Computed values

According to DFT (PBEsol), orthorhombic hafnium germanate (space group Pmmm) has a min. optical phonon freq. at Γ (imag. as negative) of 61.66 1/cm.
According to DFT (PBEsol), tetragonal BaLaMnO4 (space group I4mm) has a min. optical phonon freq. at Γ (imag. as negative) of 84.45 1/cm.